Computed values

We ran r²SCAN on Ni at the Cu position (Ni$_{Cu}$) in Ba2 Cu1 Ir1 O6 (Fm$\bar{3}$m) (1 in 4) (remark: doubtful) and found that its DOS near E$_F$ (about ±0.4 eV) is 0.276 states/eV per atom, its total spin moment m$_s$ of the cell is 17 μB and its largest single-site spin moment (m$_{max}$) is 1.764 μB.
When Au2 Cu1 (001) (I4/mmm) (11.0 Å film) is calculated with HSE (remark: doubtful: it includes the strain energy of another functional's geometry), the E$_{surf}$ is 0.77 J m⁻².